Simulation summary

Within HSE06 hybrid DFT, MgCd2O3 [P-3m1] (carriers: holes) is found to have a hole mass m_h along the lowest-mass direction with the HSE06 hybrid functional of 0.74 m_0, a largest principal hole effective mass (HSE06) of 1.54 m_0, an assured hole density-of-states effective mass (HSE06) of 3.61 m_0, a N_v*K* for holes (HSE06) of 16.4, an assured N_v*K* for holes (HSE06) of 3.1 and a HSE06 minimum direct VB1–VB2 splitting near the VBM of 0.00 eV.
Zn2SrO3 [#31] was studied in r2SCAN meta-GGA, where its bulk elastic modulus equals 111 GPa.
The (101) surface of SiTe2 [#122] was studied in r²SCAN+rVV10, where its E_surf equals 0.50 J m-2.
The (111) surface of MoZnBa2O6 [#225] was studied in r²SCAN+rVV10, where its E_surf equals 1.17 J m-2.
The (10-12) surface of SnTi2 [#194] was studied in r²SCAN+rVV10, where its WF equals 4.09 eV.
The (100) surface of Al5Hf4 [#139] was studied in r2SCAN meta-GGA, where its WF equals 3.61 eV.
Within r2SCAN meta-GGA, Pd5GaAs [P4/mmm] is found to have a total magnetic moment per atom of 0.00 μB per atom.
Ti10Sn3Sb3 [P-62m] was studied in r²SCAN+rVV10, where its modulus of elasticity in shear equals 42 GPa and its E equals 113 GPa.
In2Cd3Se6 [#146] (gap: own) was studied in r²SCAN+rVV10, with independent particles, where its largest principal static electronic refractive index n(0) equals 2.65 and its effective single-oscillator energy equals 3.9 eV.
Within HSE06 with spin-orbit coupling where it matters, at 300 K, HgBeGe2P4 [#82] is found to have a hole density-of-states effective mass (HSE06) of 0.37 m_0.
Within phonons alone in r²SCAN, at 300 K, CuSb [#194] is found to have a r2SCAN electron mean free path at 300 K of 7.4 nm.
Ga4In2O9 [#165] was studied in r2SCAN meta-GGA, where its ΔH_f equals -1.95 eV/atom.
Within TASK, AgYBaTe3 [#63] is found to have a calculated E_g of 1.71 eV.
hexagonal Li2O2 [P63/mmc] was studied in PBE0, where its total magnetic moment per atom equals 0.00 μB per atom.
chalcopyrite AlCuS2 [#122] (temperature: 300) was studied in HSE06 hybrid DFT, where its κ_L along c at 300 K (HSE06, phonon BTE) equals 6.00 W/(m·K).
Within HSE06 with independent particles, at 193 nm, LaBO3 [Pnma] is found to have a refractive-index anisotropy Δn at 193 nm from the HSE06 electronic structure (when below the direct energy gap) of 0.135 and a n at 193 nm (HSE06, for ħω < direct E_g) of 2.12.
The (11-22) surface of Mn2Nb [#194] was studied in r2SCAN meta-GGA, where its E_surf equals 2.28 J m-2.
Sn5Cu6Y3 [#71] was studied in r2SCAN meta-GGA, where its λ_ep⟨(ħω)²⟩ with the r²SCAN functional equals 51 meV² and its r2SCAN logarithmically averaged phonon energy ħω_log equals 10.9 meV.
ScHf5 [P-62m] was studied in the bands' velocities (r²SCAN, with PBEsol's spin-orbit correction), where its ħω_p (r2SCAN, incl. any SOC correction) equals 3.26 eV.
Within Boltzmann transport at a constant relaxation time (r²SCAN's bands fitted to HSE06's, with spin-orbit coupling), CeBa3Se7 [#44] (temperature: 300, bands: hse06, doping: 19) is found to have a Seebeck coefficient at 300 K and a hole concentration of 10¹⁹ cm⁻³ in the constant relaxation time approximation of 451 μV K⁻¹, a hole inertial (conductivity) effective mass at 300 K for p = 10¹⁹ cm⁻³ of 2.28 m_0, a N_v*K* for 10¹⁹ holes/cm³ at T = 300 K of 1.8, a (S²σ)_max for hole doping (CRTA, τ = 10 fs, T = 300 K) of 9.9 μW/(cm K²), a maximum p-type power factor along the best axis at 300 K (τ = 10 fs) of 15.9 μW/(cm K²) and a p-type power factor anisotropy at 300 K (best-axis peak over worst-axis value at the same doping) of 5.3.
Within r2SCAN meta-GGA, the (110) surface of Cs2Te2 [#55] is found to have an E_surf of 0.19 J m-2.
Within r²SCAN, from the Fermi surface, Al2CdAu5 [#71] is found to have a mean plasma frequency of 6.78 eV.
MoGa2O6 [#136] (temperature: 900, bands: hse06, carriers: holes, doping: 19) was studied in AMSET without the carriers' screening of phonons (r²SCAN's bands fitted to HSE06's, with spin-orbit coupling), where its μ_h (AMSET, 900 K) equals 1 cm²/(V s), its hole drift mobility along the second-best axis at T = 900 K from AMSET equals 1 cm²/(V s), its Fröhlich scattering fraction for holes in the impurity-free crystal at 900 K equals 100 %, its polar optical phonon scattering rate of holes in the pure crystal at 900 K equals 780.1 per ps, its μ_h (p = 10¹⁹ cm⁻³, 900 K, AMSET) equals 1 cm²/(V s) and its AMSET-predicted p-type electrical conductivity at a carrier density of 10¹⁹ cm⁻³ and T = 900 K equals 2 S/cm.
Within r²SCAN+rVV10, BaCuBi [P63/mmc] is found to have a ΔH_f of -0.68 eV/atom.